First-principles data

Hf single atom on defective free-standing 1H-MoS2 monolayer with a four-atom vacancy (1 Mo + 3 neighbouring S) cut from the upper side
functional: r²SCAN+rVV10
remark: this method missed its lab check
binding energy at the most stable site, relative to the free atom (positive = bound): 8.77 eV
energy at the most stable site relative to bulk Hf: -2.08 eV
ΔE at the most stable site, relative to an adatom on the defect-free sheet: -5.97 eV

clean Cu(111), reaction HfCp2Cl2 → Hf(C5H5)Cl2* + C5H5* (HfCp2Cl2 = dichlorobis(cyclopentadienyl)hafnium), 0.88 nm² cell, gas at 10 Pa
functional: transition-state theory on optB88-vdW//r²SCAN+rVV10
remark: r2SCAN+rVV10 missed its lab check on sticking probabilities; a higher saddle may lie on the way; crowded by its periodic images; the product can fall back, so it assumes a further step that takes 1 s; the saddle covers only part of the step
log10(r_net / s⁻¹) per site at 150 °C, competing reactions neglected: -5.1
log10(r_net / s⁻¹) per site at 250 °C, competing reactions neglected: -6.6
log10(r_net / s⁻¹) per site at 350 °C, competing reactions neglected: -7.7
log10(r_net / s⁻¹) per site at 450 °C, competing reactions neglected: -8.4

gas-phase reaction Ir(EtCp)(C2H4)2 + NH3 → Ir(NH2)(C2H4)2 + EtCpH
functional: transition-state theory on PBE0-D3(BJ)
remark: not checked against measurements; the saddle lies below the separated products; the barrier from the reactants' complex may be much higher
common logarithm of the pseudo-unimolecular rate constant in s⁻¹ at 200 °C with the co-reactant at 100 Pa: -16.0
common logarithm of the pseudo-unimolecular rate constant in s⁻¹ at 300 °C with the co-reactant at 100 Pa: -12.9
common logarithm of the pseudo-unimolecular rate constant in s⁻¹ at 400 °C with the co-reactant at 100 Pa: -10.7

gaseous W(CO)5(N2), name: pentacarbonyl(dinitrogen)tungsten
functional: ωB97M-V//ωB97X-D3(BJ)
remark: not checked against measurements; far from the other functionals
vertical ionization energy: 7.97 eV
adiabatic ionisation energy: 7.79 eV

zinc-blende aluminium antimonide, In_Al center, neutral, 1e20 defects/cm³
functional: r²SCAN + T-matrix and Boltzmann transport
remark: this method missed its lab check
mean phonon-defect scattering rate at 0.5 THz (mass perturbation only): 0.038 ns⁻¹
mean phonon-defect scattering rate at 1 THz (mass perturbation only): 1.0 ns⁻¹
mean phonon-defect scattering rate at 1.5 THz (mass perturbation only): 22 ns⁻¹
mean phonon-defect scattering rate at 2 THz (mass perturbation only): 32 ns⁻¹
mean phonon-defect scattering rate at 3 THz (mass perturbation only): 16 ns⁻¹

SiH2I2 on the Co/Si-terminated (100) surface of CoSi
functional: optB88-vdW//rev-vdW-DF2
remark: the same calculation in rev-vdW-DF2 missed its lab check on binding energies; an adsorbate has partly split; some starts fell apart, so it may be short-lived
harmonic free energy of adsorption at 10 Pa and 200 °C: -1.10 eV
harmonic free energy of adsorption at 10 Pa and 300 °C: -0.83 eV
harmonic free energy of adsorption at 10 Pa and 400 °C: -0.57 eV

polar dissociation of an isolated MoH(CO)4 molecule to MoH(CO)3⁻ and CO⁺ by electron impact
functional: B2GP-PLYP-D3(BJ)//ωB97X-D3(BJ)
remark: not checked against measurements
thermodynamic threshold (T = 0 K): 12.44 eV

W(110)/a-HfO2/W(110) stack, interface 1
functional: LAK
remark: one small model of the interface; the same calculation in HSE06 failed its lab check
electron Schottky barrier height at the metal/oxide interface: 1.29 eV

β-trisilicon tetranitride, Br_N center, on the 2c site with 3 Si neighbours at a mean 1.73 Å
functional: r²SCAN with HSE06 band edges
remark: a further charge may be stable
maximum stable charge state: 2 e
minimum stable charge q_min: 0.00 e

the gas-phase dissociation InHF2⁺ (rearranged) → InHF⁺ + F
functional: ωB97M-V//ωB97X-D3(BJ)
remark: not checked against measurements
dissociation energy D_0: 3.52 eV

hafnium zirconate [P-1, No. 2], P_Zr center, an ordered alloy
functional: DD-RSH-CAM
remark: this method missed its lab check
transition level ε(+1/-1) measured from the VBM: 3.98 eV
transition level ε(+1/-1) measured down from the CBM: 2.53 eV

dissociation of adsorbed CH3C into adsorbed CH2C and an adsorbed H atom on Al-terminated γ-TiAl(110)
functional: r²SCAN+rVV10//rev-vdW-DF2
remark: the same calculation in rev-vdW-DF2 missed its lab check; the slab's lower magnetic state isn't used
activation energy (Ea) relative to the adsorbed reactant state: 0.91 eV

SiH3(NMe2) adsorbed on Si(100)-(2×1), with one F on each dimer atom, coverage 0.85 per nm², intact
functional: r²SCAN+rVV10
remark: not checked against measurements; at best metastable, as a reacted form is lower in r2SCAN+rVV10
ΔE_ads (negative means binding): -0.50 eV

gas-phase reaction SiMe3Cl + HF → SiMe3F + HCl
functional: transition-state theory on CCSD(T)//PBE0-D3(BJ)
remark: not checked against measurements; the barrier from the reactants' complex may be much higher
common logarithm of the pseudo-unimolecular rate constant in s⁻¹ at 200 °C with the co-reactant at 100 Pa: -10.3
common logarithm of the pseudo-unimolecular rate constant in s⁻¹ at 300 °C with the co-reactant at 100 Pa: -8.0
common logarithm of the pseudo-unimolecular rate constant in s⁻¹ at 400 °C with the co-reactant at 100 Pa: -6.4

α-cristobalite SiO2(101) with 4.9 single silanols per nm², reaction O-SiMe3* + H → O-SiMe2(CH2)* + H2 (hydrogen abstraction by a radical; following O-H* + SiMe3(NMe2) → O-SiMe3* + HNMe2; the grafted Si is bonded to one O of the surface), 1.63 nm² cell
functional: r²SCAN+rVV10
ZPE(TS) − ZPE(adsorbed state): -0.08 eV
ZPE correction to the apparent activation barrier, measured from the separated reactants: -0.06 eV
zero-point energy correction to the adsorption energy before reaction: 0.02 eV
ZPE(separated products) − ZPE(separated reactants): -0.09 eV

N2H4 adsorbed on Mo(110), with half a layer of O in threefold hollows (2×1), coverage 0.89 per nm², intact
functional: r²SCAN+rVV10
remark: not checked against measurements
ΔE_ads (negative means binding): -1.73 eV